{"formula": "silanol-terminated SiO2 (α-cristobalite, (101) face) with 4.9 single ≡Si–OH sites per nm²", "case": "O atom (in C2H6InO3; bonded to 2 O) of the adsorbed product of the step O-InMe2* + O3 → O-InMe(OOOMe)* (earlier: InMe3 binds at O-H and loses Me as CH4), coverage 0.61 per nm²", "xc": "HSE06 ΔSCF on r2SCAN+rVV10 geometries", "remark": "its lab check passed, but had no case like this; the product may have lower forms", "core-level O 1s binding energy (from the vacuum level of the adsorbate-free surface, calibrated to one measured line) [eV]": 540.54, "core-level O 1s binding-energy shift (relative to the substrate's own line) [eV]": 2.59}
{"formula": "hydroxylated α-Al2O3 (0001) facet with bridge-bonded OH at a surface concentration of 15.3/nm²", "case": "surface O atom (bonded to H and 2 Al, and to Sn of the adsorbate; donating 2 H bonds to O; 0.1 Å above the adsorbate-free surface's top heavy atom) beside intact adsorbed Sn(OMe)4, coverage 0.73 per nm²", "xc": "r2SCAN ΔSCF on r2SCAN+rVV10 geometries", "remark": "its lab check passed, but had no case like this", "core-level O 1s binding energy (from the vacuum level of the adsorbate-free surface, calibrated to one measured line) [eV]": 536.61, "core-level O 1s binding-energy shift (relative to the substrate's own line) [eV]": 2.37, "initial-state part of the O 1s shift (relative to the substrate's own line) [eV]": 2.26, "final-state (screening) part of the O 1s shift (relative to the substrate's own line) [eV]": 0.11}